First-principles data

a-SiO2 slab with 4.1 surface OH per nm², tricarbonyl(1,3-cyclohexadiene)ruthenium adsorbed on a full inhibitor layer of (dimethylamino)trimethylsilane (bound by SiMe3(NMe2) + H* → SiC3H9* + C2H7N; 2.8 per nm²), less one molecule per cell,, A = 1.45 nm² per cell | rev-vdW-DF2//r²SCAN+rVV10 (remark: not checked against measurements; one patch of a glass that a learned potential made; the slab has a lower form) | molecular E_ads, negative for exothermic adsorption -0.57 eV
a-Al2O3 slab with 7.2 surface OH per nm², isopropoxodimethylaluminium adsorbed on a full inhibitor layer of aniline (bound by aniline + OH* → C6H6N* + H2O; 4.5 per nm²), A = 1.11 nm² per cell | HSE06-D3(BJ)//r²SCAN+rVV10 (remark: not checked against measurements; one patch of a glass that a learned potential made; the slab has a lower form) | molecular E_ads, negative for exothermic adsorption -0.56 eV
amorphous Si3N4 with surface densities of 4.3 NH2 and 4.3 NH per nm², trichloro(cyclopentadienyl)hafnium adsorbed on a full inhibitor layer of acetylacetone (enol) (bound by Hacac + NH2* → C5H7O2* + NH3; 3.4 per nm²), A = 1.16 nm² per cell | rev-vdW-DF2//r²SCAN+rVV10 (remark: not checked against measurements; one patch of a glass that a learned potential made; the slab has a lower form) | molecular E_ads, negative for exothermic adsorption -1.00 eV
clean Ru(0001) surface, AlCl3 adsorbed on a full inhibitor layer of (dimethylamino)trimethylsilane (bound by SiMe3(NMe2) → SiC5H14N* + ½ H2; 1.9 per nm²), less one molecule per cell,, A = 1.57 nm² per cell | rev-vdW-DF2//r²SCAN+rVV10 (remark: not checked against measurements) | molecular E_ads, negative for exothermic adsorption -2.60 eV
clean W(110) surface, HfCl4 adsorbed on a full inhibitor layer of HCOOH (bound by HCOOH → CHO2* + ½ H2; 7.4 per nm²), A = 1.48 nm² per cell | optB88-vdW//r²SCAN+rVV10 (remark: not checked against measurements) | molecular E_ads, negative for exothermic adsorption -1.58 eV